Fe2Pt2Ni3 (100) (space group C2/m), 8.1 Å thick; PBEsol; calculated band gap 0.00 eV
Hf3ZrRh4Cu4Zn4 (space group I222); r2SCAN; mean nearest-neighbour (NN) distance of zirconium for a coordination number of 12 2.774 Å
La2Pt3Zn4In (space group P-4m2), neutral In-on-Zn antisite (site 2 of 3), 30-atom cell, from the pure elements; HSE06 (remark: doubtful: it includes the strain energy of another functional's geometry); ΔE_f 0.11 eV
Ta2WMo8 (space group C2/m); r2SCAN; a 16.23 Å; lattice constant b 3.169 Å; lattice parameter c 7.119 Å; ρ_calc 12.36 g/cm3; mean nearest-neighbour (NN) spacing 2.720 Å; conventional unit-cell parameter β 105.4 deg
HfGeSi2O8 (space group Cmm2); PBEsol (remark: without LO-TO splitting); ω_max(Γ) 882 cm^-1
Pd6AuSn (space group P-6m2); r2SCAN; near-Fermi-level density of states (DOS, window half-width ≈ 0.4 eV) 0.894 states/eV per atom
Mg4AgCu (100) (space group I422), 6.5 Å thick; r²SCAN+rVV10; surface formation energy 1.17 J m-2
orthorhombic CaZrO3 (space group Pnma), Si substituting for O (3-fold site), 1 in 24; HSE06; ΔE_sub 11.09 eV
Hf4C2SiGe (space group P-6m2); HSE06; near-Fermi-level density of states (DOS, window half-width ≈ 0.4 eV) 0.305 states/eV per atom
Cu2SiSe4 (101) (space group I-42m), 9.5 Å thick; PBEsol+DMFT; largest paramagnetic-state d-shell local moment at long times 0.023 Bohr magnetons; maximum instantaneous local moment of a d shell 0.418 Bohr magnetons; ratio of the quasiparticle effective mass to the band mass 1.008
B8 aluminum arsenide, Si(As), on 1 of 36 sublattice sites; LDA (remark: doubtful: it includes the strain energy of another functional's geometry); ΔE_sub 1.37 eV
Pt5P2 (space group C2/c), (001) surface, 7.3 Å film; PBEsol; surface formation energy 1.59 J m-2
MoWPt4Ni3 (space group Cm); PBEsol; volume 13.5 Å3/atom
trigonal BaSi2 (space group P-3m1), (10-11) surface, 11.6 Å film; r2SCAN; surface formation energy 0.51 J m-2
LiNi2P2 (space group I4/mmm); HSEsol; near-Fermi-level density of states (DOS, window half-width ≈ 0.4 eV) 0.362 states/eV per atom
CaB2N3H13 (space group P21/c); rMS-RPBEl; calculated maximum gap around the Fermi energy 5.432 eV; calculated highest occupied to lowest unoccupied eigenvalue gap 5.432 eV